gaseous Al(vinyl)Cl, name: chloro(vinyl)aluminium by r2SCAN-D4//ωB97X-D3(BJ) (remark: not checked against measurements) → VIE 7.92 eV, adiabatic ionization energy (AIE) 7.10 eV, electron affinity (vertical) 0.96 eV, AEA 1.46 eV, vertical detachment energy of the anion 1.85 eV
bare Cu(111), N atom (in C2H6N; bonded to 2 C, and to 2 Cu of the surface) of the adsorbed product of the step Ti(NMe2)4 → Ti(NMe2)3* + NMe2*, coverage 1.14 per nm² by r2SCAN+rVV10 (remark: the product may have lower forms) → internuclear distance of the nitrogen-carbon bond 1.46 Å, minimum adsorbate–substrate bond length d(N–Cu) 2.01 Å, longest N–Cu bond length to the surface 2.02 Å, height relative to the topmost heavy atom of the surface before adsorption 1.7 Å
antipolar orthorhombic (Pbca) ZrO2 with Sc on 3.12% of the cation sites and Nb on 3.12% of the cation sites, stress-free, one quasi-random Zr30ScNbO64 cell by r2SCAN+rVV10 → V per cation 33.50 Å^3
InGaZnO4 (space group P2/m), W on In's site next to interstitial H, with its cations ordered, on the In site with 6 O neighbours at a mean 2.19 Å, net spin 1 μB at charge +3 and 2 μB at charge +2 by DD-r2SCAN (remark: the pair isn't bound at some charges; such values missed their lab check) → reorganisation energy λ for q = +3, starting at the q = +2 equilibrium geometry 0.97 eV, electron–phonon coupling strength (Huang–Rhys factor) in charge state +3, from the geometry of charge state +2 21, effective vibrational energy ħΩ of the charge +3 state along the +3/+2 configuration coordinate 41 meV, reorganisation energy λ for q = +2, starting at the q = +3 equilibrium geometry 0.97 eV, electron–phonon coupling strength (Huang–Rhys factor) in charge state +2, from the geometry of charge state +3 22, effective vibrational energy ħΩ of the charge +2 state along the +3/+2 configuration coordinate 39 meV
gamma-Cu₉Al₄ by rev-vdW-DF2 → volume per atom 12.6 A^3/atom
Si2CN4 (space group Aea2), B on Si's site by r2SCAN with HSE06 band edges + a polaron self-interaction correction (remark: the host's gap may be too narrow; this method missed its lab check) → E(0/−1) - E_VBM 1.77 eV, E_CBM - E(0/−1) 4.00 eV
MnP-type NiSi(010) with one adsorbed O atom per cell, 114 Å² surface cell by r2SCAN (remark: not checked against measurements) → share of surface-reflected electrons that conserve k∥ 0.58, fraction of electron reflection that is interband 0.47
Ta(SiH₃)Cl₄⁺(g) dissociating from its rearranged geometry to Ta(SiH₃)Cl₃⁺(g) and Cl(g) by ωB97M-V//ωB97X-D3(BJ) (remark: not checked against measurements) → dissociation energy D_0 3.12 eV
the L12 Al3Sc(111) / about 10 Å of melt-quenched TaN / L12 Al3Sc(111) junction, the lowest in energy of 3 small samples, listed from the bottom up, close-packed rows parallel, the two leads twinned by r2SCAN (remark: a learned potential made the glass; the film has reacted with the leads) → mean Bader charge of the interlayer's N atoms -1.85 e, mean Bader charge of the interlayer's Ta atoms 1.40 e
LuAlSi (space group Cmcm), r2SCAN structure, axes a < c < b by HSE06 + Boltzmann transport with a constant relaxation time (remark: the same calculation in r2SCAN missed its lab check on Hall coefficients for a constant mean free path; the mean Hall coefficient's sign depends on the scattering that is assumed; so anisotropic that a polycrystal's value can lie far from the mean) → normal Hall coefficient at 295 K (low field along a, negative for n-type conduction) -2.15 ×10⁻¹⁰ m³/C, ordinary Hall coefficient for B ∥ b and ω_cτ ≪ 1 at 295 K (R_H < 0 for electrons) -3.21 ×10⁻¹⁰ m³/C, ordinary part of the weak-field Hall coefficient at 295 K for H//c (R_H < 0 if electron-like) 4.01 ×10⁻¹⁰ m³/C, low-field ordinary Hall constant at 295 K, averaged over field directions (positive if hole-like) -0.447 ×10⁻¹⁰ m³/C
removal of OH from gaseous Y(OH)₃ to leave Y(OH)₂ by ωB97M-V//ωB97X-D3(BJ) (remark: not checked against measurements) → bond strength (BDE, 0 K) 5.35 eV
Ru (space group P6₃/mmc), Cl–vacancy complex, equilibrated vacancies, P_HCl = P_H₂ = 1 bar, provided no compound phase forms by r2SCAN+rVV10 on rescaled r2SCAN geometries (remark: not checked against measurements) → log₁₀ solubility of Cl (Cl/host atomic ratio) at 100 °C -65.3, log₁₀ solubility of Cl (Cl/host atomic ratio) at 400 °C -38.2, log₁₀ solubility of Cl (Cl/host atomic ratio) at 800 °C -25.6